At the DFT-HSE06 level, Ag2 Cd2 Ga2 Se5 Te1 in #1 shows an energy of mixing ΔE_mix (reference states: AgCdGaTe3 and AgCdGaSe3, both in space group Cc) of -2.131 meV per atom. At the DFT-HSE06 level, Ag1 Cd1 Ga1 Se1 Te2 in #9 shows an energy of mixing ΔE_mix (reference states: AgCdGaTe3 and AgCdGaSe3, both in space group Cc) of -1.968 meV per atom.